First-principles data

a-Sb₃₁Te₄₅Se₂₄; r2SCAN with HSE06's shift (remark: a learned potential made the glass); refractive index at 1550 nm 4.451
a-Hf₁₈.₁₈Si₁₈.₁₈O₄₅.₄₅N₁₈.₁₈, Va_O defect, site mean, εF = ε_VBM, chemical potential taken from the total energy of the O₂ molecule; HSE (remark: this method failed its lab check in oxides; a learned potential made the glass); defect formation energy E_f in the +2 charge state 0.25 eV; defect formation energy E_f in the +1 charge state 3.35 eV; defect formation energy E_f in the 0 charge state 5.37 eV; defect formation energy E_f in the -1 charge state 9.17 eV; defect formation energy E_f in the -2 charge state 13.03 eV
amorphous Al39Si31Hf21Zr9 oxynitride with 44% N; r2SCAN+rVV10 (remark: a learned potential made the glass; this method failed its lab check; its conductivities tend to be low); Allen-Feldman thermal conductivity at 100 K 0.364 W m-1 K-1; Allen-Feldman thermal conductivity at 150 K 0.554 W m-1 K-1; Allen-Feldman thermal conductivity at 200 K 0.702 W m-1 K-1; Allen-Feldman thermal conductivity at 250 K 0.813 W m-1 K-1; Allen-Feldman thermal conductivity at 400 K 1.01 W m-1 K-1; Allen-Feldman thermal conductivity at 500 K 1.07 W m-1 K-1
Fe₇₀B₃₀ metallic glass; r²SCAN (remark: a learned potential made the glass); harmonic heat capacity at 500 K 0.546 J/(g K); harmonic heat capacity at 600 K 0.558 J/(g K)
a-As₄₅Ge₁₉Se₃₆; r2SCAN with HSE06's shift (remark: a learned potential made the glass; this method failed a lab check: Tauc gap, between like materials); theoretical Tauc gap 1.267 eV
a-C₆₁B₂₄N₁₅ (ρ = 3.048 g/cm³); r2SCAN+rVV10 (remark: a learned potential made the glass; the glass is under strong stress); harmonic heat capacity at 100 K 0.0747 J/(g K); harmonic heat capacity at 150 K 0.203 J/(g K); harmonic heat capacity at 200 K 0.368 J/(g K); harmonic heat capacity at 250 K 0.549 J/(g K); harmonic heat capacity at 300 K 0.727 J/(g K); harmonic heat capacity at 400 K 1.04 J/(g K)
a-La₄₀O₆₀, C_O defect, avg. over sites; r²SCAN (remark: the same calculation in HSE06 failed its lab check; a learned potential made the glass); ε(+/2−) − Ev 2.65 eV
amorphous 95.8SiO₂–4.2Al₂O₃ (mol%); r2SCAN+rVV10 (remark: a learned potential made the glass; the cells have voids; this method failed its lab check; its conductivities tend to be low); harmonic Allen-Feldman heat conductivity at 300 K 0.951 W m-1 K-1; thermal diffusivity a (T = 300 K) 0.583 mm²/s
amorphous Zr61Nb39 oxide; r2SCAN+rVV10 (remark: a learned potential made the glass); glass-limit thermal conductivity at 300 K from Cahill's formula 1.0 W m-1 K-1; Cahill–Pohl κ_min(T → ∞) 1.2 W m-1 K-1; longitudinal wave velocity 5.55 km/s; transverse sound velocity vt 2.95 km/s
amorphous 69.3SnO₂–30.7In₂O₃ (mol%); r2SCAN+rVV10 (remark: a learned potential made the glass; this method failed its lab check; its conductivities tend to be low); Allen-Feldman thermal conductivity at 100 K 0.439 W m-1 K-1; Allen-Feldman thermal conductivity at 150 K 0.584 W m-1 K-1; Allen-Feldman thermal conductivity at 200 K 0.687 W m-1 K-1; Allen-Feldman thermal conductivity at 250 K 0.759 W m-1 K-1; Allen-Feldman thermal conductivity at 400 K 0.871 W m-1 K-1; Allen-Feldman thermal conductivity at 500 K 0.904 W m-1 K-1
a-Ge₂₉Ga₂₈Te₂₆Se₁₇; r2SCAN+rVV10 (remark: a learned potential made the glass); harmonic heat capacity at 500 K 0.281 J/(g K); harmonic heat capacity at 600 K 0.283 J/(g K)
a-As₄₄Se₅₆; r2SCAN+rVV10 (remark: a learned potential made the glass); mass density ρm 4.42 g/cm3
amorphous Ge68Ti32 oxide; r2SCAN+rVV10 (remark: a learned potential made the glass); glass-limit thermal conductivity at 300 K from Cahill's formula 0.82 W m-1 K-1; Cahill–Pohl κ_min(T → ∞) 0.89 W m-1 K-1; longitudinal wave velocity 4.39 km/s; transverse sound velocity vt 2.50 km/s
amorphous TiO2; r²SCAN (remark: a learned potential made the glass); static dielectric constant εs 33.00; ion-clamped dielectric constant 5.60
Ni₄₄Pt₃₁P₂₅ metallic glass; r²SCAN (remark: a learned potential made the glass; not converged); Seebeck coefficient (300 K) 4.4 μV K⁻¹
a-Si₀.₆Al₀.₂₃Ca₀.₁₇O₀.₅₄₃N₀.₇₈₁; r2SCAN+rVV10 (remark: a learned potential made the glass); mass density ρm 2.95 g/cm3
amorphous 43.1Al₂O₃–46.2SiO₂–10.8La₂O₃ (mol%); r²SCAN (remark: a learned potential made the glass); zero-frequency dielectric constant 9.353
a-Si₀.₆₄Ca₀.₂₃Zr₀.₁₃O₀.₈₁₂N₀.₆₃₈; r2SCAN+rVV10 (remark: a learned potential made the glass); clamped-ion relative permittivity 3.59; zero-frequency dielectric constant 11.5
amorphous 38HfO₂–37BaO–25ZrO₂ (mol%); r2SCAN+rVV10 (remark: a learned potential made the glass); harmonic heat capacity at 500 K 0.358 J/(g K); harmonic heat capacity at 600 K 0.368 J/(g K)
a-Ge₂₆Te₄₉S₂₅; r2SCAN+rVV10 (remark: a learned potential made the glass); harmonic heat capacity at 100 K 0.193 J/(g K); harmonic heat capacity at 150 K 0.227 J/(g K); harmonic heat capacity at 200 K 0.245 J/(g K); harmonic heat capacity at 250 K 0.256 J/(g K); harmonic heat capacity at 300 K 0.262 J/(g K); harmonic heat capacity at 400 K 0.269 J/(g K)
amorphous Zr55Nb25Al20 oxide; r2SCAN+rVV10 (remark: a learned potential made the glass); mean Born effective charge of aluminum 3.14 e; mean Born effective charge of niobium 5.84 e; mean Born effective charge of oxygen -2.46 e; mean Born effective charge of zirconium 5.21 e
a-As₂₉Ge₁₈Ga₉S₃₅.₂Te₈.₈; a learned potential; dens. 3.978 g/cm3; atomic number density 37.670 atoms/nm³; ⟨CN⟩ 2.902
a-Sb₅₀Te₅₀; r2SCAN+rVV10 (remark: a learned potential made the glass); harmonic heat capacity at 100 K 0.170 J/(g K); harmonic heat capacity at 150 K 0.185 J/(g K); harmonic heat capacity at 200 K 0.191 J/(g K); harmonic heat capacity at 250 K 0.194 J/(g K); harmonic heat capacity at 300 K 0.196 J/(g K); harmonic heat capacity at 400 K 0.198 J/(g K)
amorphous 86ZrO₂–10.4HfO₂–3.6Al₂O₃ (mol%); r²SCAN (remark: a learned potential made the glass); zero-frequency dielectric constant 21.208